First-principles data

An O atom (bonded to 2 Ga and 1 Zn at 1.82 to 1.95 Å) in amorphous InGaZnO4 of low density (4.75 g/cm³) (defect-free, quenched sample 2) was studied in r²SCAN with semicore states (remark: such values missed their lab check; a learned potential made the glass), where its ¹⁷O QCC (C_Q) equals 5.32 MHz.